Simulation summary

SevenNet-l3i5 (machine-learned potential) predicts that Cu₃Hg₂In₃Te₈ in P4̄, #81 has a lowest optical phonon at the zone centre (negative if imaginary) of 21.38 cm⁻¹. r2SCAN+D3(BJ)-ATM predicts that Mg₅S₂SeTe₂ in R3m, #160 has a formation energy of -1.34 eV/atom. DFT-PBEsol gives Zr₂CTe in P6₃/mmc, #194 a formation energy of -1.02 eV/atom. PBEsol+DMFT gives vanadium tetraphosphide in C2/c, #15 (ε_biax = -2.4% in the (100) plane) a largest lasting moment of a d shell in the paramagnet of 0.468 μB, a largest instantaneous moment of a d shell of 1.917 μB and a mass enhancement of the quasiparticles of 1.462. PBEsol+D3(BJ) predicts that Cs2InGaSe4 in C2 has a formation energy of -0.92 eV/atom. DFT-PBEsol predicts that LuSc₃N₄ in P6̄m2, #187 has a bulk modulus of 164 GPa. TPSSh predicts that Sb₄S₂TeSe₃ in Pm, #6 has a theoretical band gap of 0.51 eV. DFT (LDA) predicts that ScIn₂N₃ in Immm, #71 has a hole mass (harmonic mean over directions) of 0.422 m_e. DFT-PBEsol predicts that SrZrO2S in P4mm has a mean electron effective mass of 0.50 m_e. DFT-HSE06 predicts that AlPbO₃ in P3̄1m, #162 (uniaxial [112̄0] strain of -0.5%) has a theoretical band gap of 1.46 eV. DFT-r2SCAN predicts that NbAg₂ in P6/mmm, #191 (at a pressure of 12 GPa) has a lowest optical phonon at the zone centre (negative if imaginary) of 60.85 cm⁻¹. optB88-vdW gives RbIrS2 in R-3m a formation energy of -0.88 eV/atom.